Formula; Symmetry; Theory; Remark; Result
orthorhombic TiFe5; Cmmm; DFT (r2SCAN); doubtful; "density of states within about 0.4 eV of the Fermi level 0.684 states/eV per atom; spin polarisation near the Fermi level -48.07 %; largest spin moment on one atom 2.609 μB"
tetragonal Zr2Co; I4/mcm; WC; -; density of states within about 0.4 eV of the Fermi level 1.135 states/eV per atom
orthorhombic WMo2CoRu; Fmm2; DFT (r2SCAN); -; "density of states within about 0.4 eV of the Fermi level 0.976 states/eV per atom; highest zone-centre vibration of the computed cell 250.8 cm⁻¹"
orthorhombic WRuPtNi; Pmmm; r2SCAN-L; -; density of states within about 0.4 eV of the Fermi level 0.854 states/eV per atom